Computed values

r2SCAN run on Ba2CrNbO6 (P6_3/mmc) finished: avg. spin mag. moment per Cr (own + induced) = 2.89 Bohr magnetons
r2SCAN+U run on SrEuI4 (P2/m) finished: avg. spin mag. moment per Eu (own + induced) = 6.96 Bohr magnetons
r2SCAN+U run on vanadium dioxide (VO2) (Pbca) finished: avg. spin mag. moment per V (own + induced) = 1 Bohr magnetons
r2SCAN+U+rVV10 run on Mo3SeCl7 (P3m1) finished: avg. spin mag. moment per Mo (own + induced) = 3 Bohr magnetons
r2SCAN+rVV10 run on InCrSe3 (Pnma) finished: avg. spin mag. moment per Cr (own + induced) = 3 Bohr magnetons
r2SCAN run on Ag2PbGaF8 (P2/m) finished: avg. spin mag. moment per Ag (own + induced) = 0.50 Bohr magnetons
r2SCAN run on Cs2RbHgF6 (Fm-3m) finished: avg. spin mag. moment per Hg (own + induced) = 0.99 Bohr magnetons
r2SCAN+U+rVV10 run on CrRhCl6 (C2) finished: avg. spin mag. moment per Cr (own + induced) = 3 Bohr magnetons
r2SCAN run on GaCrSe3 (Pnma) finished: avg. spin mag. moment per Cr (own + induced) = 3 Bohr magnetons
r2SCAN+U run on NiZrTeO6 (P-31c) finished: avg. spin mag. moment per Ni (own + induced) = 2 Bohr magnetons
r2SCAN+U run on quadruple perovskite YMn3Al4O12 finished: avg. spin mag. moment per Mn (own + induced) = 4 Bohr magnetons
r2SCAN+U run on Mg2FeTa2O8 (C2/c) finished: avg. spin mag. moment per Fe (own + induced) = 4 Bohr magnetons
r2SCAN run on CsV3F9 (P6/mmm) finished: avg. spin mag. moment per V (own + induced) = 2.33 Bohr magnetons
r2SCAN run on NiVTe2 (Pmna) (remark: With all its spins parallel, the crystal lies 48 meV per spin above this order in r2SCAN+rVV10, which is far less than in the model. So its spins don't follow the model, and none of these values can be relied on) finished: avg. spin mag. moment per V (own + induced) = 1.53 Bohr magnetons
r2SCAN+U run on MgVBO4 (Cmcm) finished: avg. spin mag. moment per V (own + induced) = 2 Bohr magnetons
r2SCAN run on Cu6ZnO8 (Fm-3m) finished: avg. spin mag. moment per Cu (own + induced) = 0.54 Bohr magnetons